{"formula": "delafossite AlCuO2", "sg": "R-3m, no. 166", "xc": "PBE", "theoretical band-gap energy [eV]": 1.95}
{"formula": "Pt", "sg": "Fm-3m", "case": "-0.8% uniaxial strain along [110]", "xc": "PBEsol", "theoretical band-gap energy [eV]": 0.00, "expt.": "unstrained Pt (Fm-3m): band gap 0 eV (a metal, no gap)"}
{"formula": "gray tin (Sn)", "case": "+2% uniaxial deformation along [111], cell otherwise fixed", "xc": "PBE", "theoretical band-gap energy [eV]": 0.00, "expt.": "unstrained Sn (α, Fd-3m): band gap 0.0 eV (0 K)"}
{"formula": "cubic SnSi (tin silicide)", "sg": "F-43m, no. 216", "xc": "LDA", "theoretical band-gap energy [eV]": 0.48}